formula & symmetry & case & functional & remark & result \\
\hline
monoclinic ordered Mg0.9375Hg0.0625Te0.5S0.5 & C2, No. 5 & - & HSEsol & - & formation energy per atom -1.20 eV/atom \\
cubic Mg4Al6O13 & I-43m, No. 217 & - & r2SCAN+U, scaled to measurement & - & Mn²⁺ luminescence energy from r2SCAN+U 2.49 eV \\
triclinic Bi24VSb7Te48 & P1, No. 1 & - & HSE & - & calculated E_gap 0.98 eV \\
Cu5O2(AsO4)2 & P-1 & - & r2SCAN+U & - & modulus of rigidity (G) 45 GPa; Young's modulus E 115 GPa \\
triclinic ordered Sn0.9375Ge0.0625H4 & P1, No. 1 & - & rev-vdW-DF2 & - & volume per atom 15.8 A^3/atom \\
rhombohedral Sc3GaO6 & R-3, No. 148 & - & r²SCAN & - & formation energy per atom -3.41 eV/atom \\
monoclinic Hf5O2N5 & C2/m, No. 12 & - & r²SCAN & - & K0 255 GPa \\
triclinic CuZr15O32 & P1, No. 1 & (12-1) facet & r²SCAN & perhaps lowered by a distortion & E_surf 1.42 J m-2 \\